Sr$_{2}$Cu$_{2}$AlGaN$_{2}$ (P4mm), 1 + 1 superlattice
functional: mBEEF
density of states within about 0.4 eV of the Fermi energy: 0.294 states/eV per atom

NiTe, sheet
functional: LDA
remark: doubtful: it includes the strain energy of another functional's geometry
E$_{f}$: -0.01 eV per atom

InAl$_{2}$GaP$_{2}$Sb$_{2}$ (P1)
functional: PBEsol
E$_{f}$: -0.24 eV per atom

Ir2SiGeP2 (Pm), 2 + 2 superlattice
functional: HSE06
calculated E$_{g}$: 0.48 eV

NaTbSe$_{2}$ (R-3m)
functional: PBE0
calculated E$_{g}$: 1.64 eV

wurtzite CdTe
functional: PBEsol
compression modulus: 42 GPa
measured: CdTe (cubic, F-43m): bulk modulus = 42.4 GPa (298 K)

LaYIr$_{2}$AlGa$_{2}$ (Cm), 1 + 1 superlattice
functional: MACE-MPA-0 (machine-learned potential)
Debye temperature (elastic): 256.5 K

HfZr$_{2}$Rh$_{3}$ (Immm)
functional: PET-MAD-S 1.6 (machine-learned potential)
compression modulus: 166 GPa